First-principles data

compound & symmetry & case & functional & remark & result \\
\hline
In dangling bond (back-bonded to two P and one O) near the HfO$_{2}$/In-terminated InP(001) interface & - & 1.0 Å deep in InP, measured from interface 2, its cation-terminated (001) bottom face adjoining HfO$_{2}$ & TASK & one site in one model; a metastable level in HSE06; the carrier is trapped on other atoms nearby; a charge may be bound only by the small cell; the same calculation in HSE06 failed its lab check on Si and SiC & thermodynamic charge transition level ε(0/-1) referenced to the InP valence band maximum 1.64 eV \\
zinc orthostannate & P4$_{1}$22 & Ba$_{\mathrm{Sn}}$ & DD-RSH-CAM & - & 300 K emission peak width (FWHM) for capture of a VBM hole by the -1 charge state 0.63 eV \\
clean MgO(100) surface & - & reaction MgCl2(N2H4)* + 2 H* (on O) → Mg vacancy holding 2 H + MgCl2(N2H4)(g) at a top Mg atom (originally bonded to 5 O), A = 1.41 nm² per surface cell & r2SCAN+rVV10 & not checked against measurements; a state may be metastable & energy to desorb the etch product 3.20 eV \\
amorphous In-Ga oxide (In:Ga = 1:5) & - & Ga atom (bonded to 4 O; 3.75 Å from the defect) at an O vacancy with one H 3.2 Å away (charge -1; as H on metal; the missing O was bonded to 3 Ga; the metals nearest to the vacant site are Ga at 1.6 Å, In at 1.8 Å, Ga at 2.1 Å, Ga at 3.1 Å and Ga at 3.4 Å) & r2SCAN & not checked against measurements; a learned potential made the glass; metals trap two of the electrons, and in HSE06 such forms are almost never as stable as charge +1; without the cell's charged background, about 0.2 eV higher per unit of positive charge; with the core hole its sign may differ & initial-state chemical shift of the Ga 1s binding energy from its mean in the defect-free film -0.30 eV; Ga 1s BE shift (initial state only, same atom, defective minus pristine) -0.10 eV \\
sinoite (disilicon dinitride oxide) & - & diffusion of interstitial platinum, path: the lowest for long-range travel along one line, charge 0 & r2SCAN & not checked against measurements & migration energy 0.77 eV \\
calcium fluoride & Fm$\bar{3}$m & diffusion of interstitial copper, path: the lowest for long-range travel, charge +2 & r2SCAN & a rival form or path lies close; the supercell may bias an open shell's anisotropy; not checked against measurements & lowest eigenvalue of the saddle-point elastic dipole tensor relative to the orientation-averaged ground state (positive for lattice expansion) 1.5 eV; middle eigenvalue of ΔP = P$_{saddle}$ − ⟨P$_{ground}$ state⟩, with ⟨ ⟩ the average over orientations (positive for lattice expansion) 6.8 eV; largest eigenvalue of ΔP$_{ij}$ = P$_{ij}$(saddle) − ⟨P$_{ij}$(ground state)⟩ averaged over orientations (positive for lattice expansion) 11.5 eV \\
short-circuited Mo(110)/Hf$_{0.5}$Zr$_{0.5}$O$_{2}$(001)/Mo(110) capacitor with a polar Pca2_1 film & - & 8 cation planes thick, ordered alloy, bcc Mo strained to fit the film, single domain, polarization counted from cubic fluorite, with In in place of all the outermost cations and 1/2 O removed for each outermost cation at its top interface, polarized away from the top interface, planes counted from the interface that the polarization points away from & r2SCAN+rVV10 & not checked against measurements; an interface reacted & DOS at the Fermi level in cation layer 1 0.055 per eV per cation; DOS at the Fermi level in cation layer 2 0.0049 per eV per cation; DOS at the Fermi level in cation layer 3 0.00064 per eV per cation; DOS at the Fermi level in cation layer 4 5.4e-05 per eV per cation; DOS at the Fermi level in cation layer 5 3.9e-05 per eV per cation; DOS at the Fermi level in cation layer 6 0.00047 per eV per cation \\
alpha-quartz SiO2 & P3221 & C on Si's site next to a vacancy of O, net spin 0 μB at charge +2 and 1 μB at charge +1, in a metastable form at charge +2 & HISS & one charge is never the lowest (negative U); such values missed their lab check & structural relaxation energy of the q = +2 state from the atomic positions of the q = +1 state 2.43 eV; structural relaxation energy of the q = +1 state from the atomic positions of the q = +2 state 3.05 eV \\
4H-SiC(0001):OH, with a 1:1 ratio of OH to top-layer Si atoms & - & ordered monolayer of the aminosilane C16H37NSi (O-H* + R-SiMe2(NMe2) → O-SiMe2R* + HNMe2, R = dodecyl), Γ = 3.05 molecules nm⁻², 1/cell & BEEF-vdW on rev-vdW-DF2 geometries & not checked against measurements; on the hexagonally stacked one of this polytype's two terraces; the reference surface relaxed to a lower form & SAM formation energy per molecule vs the unfunctionalized surface and gas-phase precursor (negative if exothermic) -0.55 eV \\
the reaction Rh(acac)(CO)2* → Rh(acac)(CO)* + CO* on Rh(111) precovered with 11.4 Al per nm² & - & 1.57 nm² cell, acac: acetylacetonate & rev-vdW-DF2 & this method missed its lab check on clean surfaces' barriers; the layer has a lower arrangement that the search missed; the surface itself rearranges; the search may have missed a lower arrangement of the layer & E$_{TS}$ − E(gas-phase reactant) -3.43 eV \\
bare β-Si3N4(0001) & - & surface Si atom (bonded to 3 N, and to O of the adsorbate; 0.3 Å below the adsorbate-free surface's top heavy atom) beside the adsorbed product of the step AlMe2(OiPr) → AlMe(OiPr)* + Me*, coverage 0.67 per nm² & PBEsol ΔSCF on r2SCAN+rVV10 geometries & its lab check passed, but had no case like this; the surface is metastable, as it has a lower form; the product may have lower forms & binding energy E$_{b}$ of the silicon 2p3/2 level with respect to the vacuum level of the surface without adsorbates (calibrated to one measured line) 106.84 eV; silicon 2p3/2 core-electron binding energy shift (ΔCEBE) from the same level in the substrate 0.12 eV \\
clean GaN(10$\bar{1}$0) & - & one impact of a neutral 15 eV Ar atom, normal impact, line of incidence missing the top N by 1.79 Å and the Ga 0.3 Å below the top by 1.80 Å, substrate at 0 K, z measured downward from the highest host atom, z < 0 above & r2SCAN molecular dynamics & one trajectory, not a mean & distance between the projectile and the closest atom at time 63.2 fs 2.29 Å; distance between the projectile and the closest atom at time 79.8 fs 2.80 Å; distance between the projectile and the closest atom at time 93.9 fs 3.17 Å; distance between the projectile and the closest atom at time 107.9 fs 3.64 Å; distance between the projectile and the closest atom at time 121.9 fs 4.08 Å \\
freestanding (101)-oriented tetragonal HfO$_{2}$ (P42/nmc) thin film with a thickness of 6 cation layers & - & orientation given for a 3.6 × 3.6 × 5.2 Å bulk cell, uncapped, lutetium doping in the outermost cation plane, 2 Lu in place of Hf with 1 oxygen vacancy per 45 Å² cell & r2SCAN+rVV10 & this method missed its lab check; the doped film is only metastable; includes the doped film's leaving its phase with the dopants in the middle & segregation energy of Lu from the film's middle, negative if favorable -0.055 eV per Lu \\
wurtzite Al$_{0.75}$Sc$_{0.25}$N with zirconium substituted on 6.25% of cation sites and a compensating cation-vacancy concentration of 2.08% of cation sites & - & (0001) film with ε$_{xx}$ = ε$_{yy}$ = -1% in the film plane, one Al$_{32}$Sc$_{12}$Zr$_{3}$N$_{48}$ SQS supercell, all dipoles reversed together via the layered hexagonal structure & r2SCAN+rVV10 & - & volume per cation at the transition state 20.77 Å^3; c/a ratio in the transition-state geometry 1.406; theoretical bandgap energy (at the transition state) 1.94 eV \\
Si(100)-2×1 with the dangling bond of every dimer atom saturated by one H & - & etch step (*Si)2(*SiH)SiF + HF(g) + H2O(g) → (*Si)(*SiH)SiF2 + *SiH + H2O(g) (HF breaking the Si-Si back bond, with H2O as the proton's relay; doped with P; P in place of a subsurface Si, two bonds from the site), 1.18 nm² slab model & r2SCAN+rVV10 & a state is metallic, and so sensitive to the k-mesh; for very heavy doping, and the dopant's effect is uncertain by about 0.1 eV & ZPE(separated products) − ZPE(separated reactants) 0.00 eV \\
hydroxylated anatase TiO2(001), with 4.7 terminal OH per nm² & - & F atom (bonded to Si, and to Ti of the surface; one of 2 alike) of intact adsorbed SiF4, coverage 0.78 per nm² & r2SCAN on r2SCAN+rVV10 geometries & the real surface's full reconstruction is left out & ground-state Bader charge of F -0.83 e; final-state partial charge on F from Bader analysis, including the charge of the core hole -0.04 e; Bader electron gain ΔN of the adsorbate in response to core ionization (overestimates the transferred charge) 0.16; full span of initial-state F 1s XPS shifts within the set of like atoms (highest − lowest) 0.06 eV \\
regular Si-O bond near the interface of SiO$_{2}$ on the polar faces of GaN & - & 1.3 Å into the amorphous SiO2 from interface 1, the Ga face, (0001), of GaN against SiO2, total charge 0, reaction: Si-O + NH3 → Si-NH2 + H-O & HSE06 & one path at one site in one model; the molecule starts bonded to another atom; not checked against measurements & initial-state energy relative to the isolated neutral site and gas-phase NH$_{3}$ -1.34 eV \\
hydroxylated monoclinic HfO$_{2}$ ($\bar{1}$11) with terminal and bridging OH densities of 2.3 and 2.3 nm⁻² respectively & - & reaction O-H* + AlHMe2 → O-AlMe2* + H2 (first ligand exchange), lateral cell size 1.31 nm² & transition-state theory on r2SCAN+rVV10 & this method missed its lab check on barriers & common logarithm of the rate coefficient in s⁻¹ for reaction from the adsorbed state at T = 100 °C 2.7; common logarithm of the rate coefficient in s⁻¹ for reaction from the adsorbed state at T = 200 °C 5.0; common logarithm of the rate coefficient in s⁻¹ for reaction from the adsorbed state at T = 300 °C 6.5; common logarithm of the rate coefficient in s⁻¹ for reaction from the adsorbed state at T = 400 °C 7.6 \\
ZrSi2 & Cmcm & dissolved Zn, rich limits set by the pure elements or spontaneous vacancies, ignoring other compounds & r2SCAN & this method missed its lab check & Zr-rich equilibrium activation enthalpy of diffusion via V_Si, with its most stable site as the zero of energy 1.48 eV; activation energy for Si-vacancy-mediated diffusion at equilibrium under Si-rich conditions, referenced to the most stable site 2.27 eV \\
amorphous In-Zn oxide (In:Zn = 1:1) & - & Zn atom (bonded to 5 O; to 4 O without the defect; 3.57 Å from the defect) at an O vacancy with one H 2.0 Å away (charge -1; as H on metal; the missing O was bonded to 3 In and 1 Zn; the metals nearest to the vacant site are Zn at 1.5 Å, In at 2.0 Å, In at 2.3 Å, In at 2.8 Å and In at 3.0 Å) & r2SCAN & such values missed their lab check; a learned potential made the glass; it may ionize in a larger cell; metals trap two of the electrons, and in HSE06 such forms are almost never as stable as charge +1 & C_Q(⁶⁷Zn) -7.7 MHz; asymmetry η$_{Q}$ of the quadrupole coupling tensor 0.80 \\
HfSiO4 & I41/amd & Fe on Hf's site, charge -2, spin 2, about D2d symmetry, nucleus: Si with 4 O at 1.60 to 1.64 Å, 3.6 Å from the atom with the most spin, mean of 4 alike & DD-PBE0 on HSE06 geometries & the isotropic part lacks core polarization & A$_{iso}$(²⁹Si) -2.47 MHz; ²⁹Si anisotropic HFCC A$_{aniso}$ (A∥ = A$_{iso}$ + 2A_aniso) -0.45 MHz \\
one Cl atom replacing one O atom in amorphous In-Ga oxide (In:Ga atomic ratio 3:1) & - & site average & DD-PBE0 & a learned potential made the glass; not checked against measurements; a lower hop is often missed; one hop doesn't show how mobile it is & minimum migration barrier for a single Cl hop in the +1 charge state 1.29 eV \\
C & Fd-3m & B on C's site next to S on C's site, charge -1, atom: S with 3 C at 1.73 to 1.75 Å and 1 B at 1.75 Å, part of the defect & HSE06 ΔSCF on r2SCAN geometries & such values missed their lab check, which had only other elements; one k-point can split like atoms by about 0.3 eV & S 2p core-level binding energy shift relative to substitutional S on the C site in charge state +2 -7.09 eV \\
the reaction Co(acac)3* → Co(acac)2* + acac* on Si-terminated CoSi2(111) precovered with 16.1 Si per nm² & - & 1.49 nm² cell, acac: acetylacetonate & harmonic transition-state theory on optB88-vdW//rev-vdW-DF2 & the same calculation in rev-vdW-DF2 missed its lab check on clean surfaces' barriers; the barrier may be far too high, as the path may not begin at the reactant's lowest pose; DFT didn't follow the whole path; may be too fast, as any rise to the separated fragments isn't counted & log10 of the rate constant of the forward reaction in s⁻¹ at 200 °C -3.3; log10 of the rate constant of the forward reaction in s⁻¹ at 300 °C 0.1; log10 of the rate constant of the forward reaction in s⁻¹ at 400 °C 2.5; reactive sticking coefficient at 300 °C (log10) -5.0 \\
alpha-alumina & R$\bar{3}$c & C$_{\mathrm{O}}$-C$_{\mathrm{O}}$ pair, most favourable atomic arrangement for each defect charge & r2SCAN & not checked against measurements & relaxation volume (charge state +2, electron reservoir at the VBM) 11.4 Å^3; ΔV$_{rel}$ (q = +2, E$_{F}$ = E$_{C}$) 27.3 Å^3; dΔE_f/dε for (001) in-plane biaxial strain (positive in tension), q = +2, ε$_{F}$ = 0 at the VBM -164 meV/%; dE_f/dε for uniaxial stress ∥ [100] (ε > 0 in tension, q = +2, E$_{F}$ = E$_{VBM}$, min. over orientations) -86 meV/%; upper limit over orientations of the formation energy vs. tensile strain slope, uniaxial stress along [100], charge +2, Fermi energy at the valence band edge -43 meV/% \\
amorphous indium-gallium oxide (2:1 In:Ga) & - & O atom (neighbours Ga at 1.88 Å (which has 4 O), In at 2.13 Å (5 O), In at 2.23 Å (5 O), In at 2.53 Å (6 O); 1.82 Å from the defect) at an O vacancy (charge +2; the missing O was bonded to 1 In and 2 Ga; nearest metals Ga at 2.1 Å, Ga at 2.2 Å, In at 2.3 Å, Ga at 3.2 Å and In at 3.5 Å), broadening of 1 eV, energy axis shifted so the ZnO peak matches experiment & r2SCAN with half a core hole & such values missed their lab check; a learned potential made the glass & O K-edge XANES onset energy at σ = 0.25 Mb 531.96 eV; O K-edge absorption centroid position in the 528–548 eV window 538.42 eV; position of the 1st of 2 absorption peaks at the O K edge 534.2 eV; O K-edge absorption peak energy (2nd of 2 peaks) 537.6 eV \\
amorphous oxide with a metal composition of In:Ga:Zn = 10:1:1 & - & O atom (bonded to 3 In; to 4 In without the defect; 3.38 Å from the defect) at an O vacancy (charge +2; the missing O was bonded to 2 In and 1 Zn; nearest metals Zn at 1.7 Å, In at 2.5 Å, In at 2.6 Å, In at 3.4 Å and In at 3.5 Å) & r2SCAN & not checked against measurements; a learned potential made the glass; without the cell's charged background, about 0.2 eV higher per unit of positive charge; with the core hole its sign may differ & initial-state chemical shift of the O 1s binding energy from its mean in the defect-free film 0.41 eV; O 1s BE shift (initial state only, same atom, defective minus pristine) 0.11 eV \\
the gas-phase protolysis Pt(CH3)2(cod) + CH3SH → Pt(CH3S)(CH3)(cod) + CH4 & - & cod: 1,5-cyclooctadiene & PBE0-D3(BJ)//ωB97X-D3(BJ) & the same calculation in ωB97M-V missed its lab check on activation energies & Δ‡H at 298 K (singlet PES, referenced to separated reactants) 85.2 kJ mol⁻¹ \\
ordered Mg$_{0.5}$Zn$_{0.5}$O & Pmc2$_{1}$ & Fe$_{\mathrm{Mg}}$, ordered alloy & r2SCAN & - & iron Bader net charge at a total defect charge of +1 1.75 e; iron Bader net charge at a total defect charge of 0 1.34 e \\
HfO$_{2}$ on In$_{3}$GaZn$_{2}$O$_{8}$ (both amorphous) & - & O atom (bonded to 3 Hf at 2.04 to 2.31 Å; 5.0 Å from the defect's centre; 4.2 Å into the amorphous HfO2 from the interface) at an O vacancy (charge 0; 0.4 Å into the amorphous HfO2 from the interface) in a stack & PBEsol ΔSCF on HSE06 geometries & atoms' shifts narrowly missed their lab check; one small model of the interface & O 1s binding energy shift relative to the average inside the defect-free amorphous HfO$_{2}$ -0.18 eV; initial-state contribution to the O 1s core-level shift relative to the mean line position inside defect-free amorphous HfO$_{2}$ -0.13 eV; O 1s CLS, screening part (ref. mean line inside defect-free a-HfO$_{2}$) -0.05 eV \\
the aqueous cleavage of the Si-O bond of Si(OSiH3)(OH)2-OH (a cluster model of SiO2) by F⁻ with NH4⁺ & - & 3 further explicit waters, etchant at 1 mol/L, its parts already together, associative path & ωB97M-V/SMD//B3LYP-D4 & this method missed its lab check; the change with temperature is unreliable & Δ‡G at 80 °C (greatest increase from the reactants or any preceding local minimum) 63.6 kJ mol⁻¹; per-bond log10 TST rate (rate in s⁻¹) for 1 M preassociated etchant at T = 80 °C 3.5 \\
the aqueous cleavage of the Al-N bond of Al(OH)2(H2O)-NHAl(OH)2(H2O) (a cluster model of AlN) by oxalic acid & - & 3 further explicit waters, etchant at 1 mol/L, a path on which the metal first binds the new group & ωB97M-V/SMD//B3LYP-D4 & this method missed its lab check; no saddle was found, so a constrained structure stands in for it; includes the metal's uptake of water; the metal may hold too few waters; forms with a further bridge, which can be much lower, were left out & G(TS2) − ΣG(isolated reactants) for the Al–O bond-forming step at 25 °C -32.3 kJ mol⁻¹ \\